Calculated properties

a-InGaZnO4 at a low density of 5.24 g/cm³, In atom (bonded to 5 O at 2.05 to 2.38 Å), defect-free, quenched sample 2 by LAK on r2SCAN geometries (remark: such values missed their lab check, which had only other elements; a learned potential made the glass) => ¹¹⁵In NQCC (C_Q) -225 MHz